DFT results

monoclinic Hg2 Mg1 S6 Zn3 in Cm, #8 by DFT-LDA (remark: doubtful: it includes the strain energy of another functional's geometry) => HgZn₂S₃–HgMg₂S₃ mixing energy (R3m endmembers as reference) 7.653 meV per atom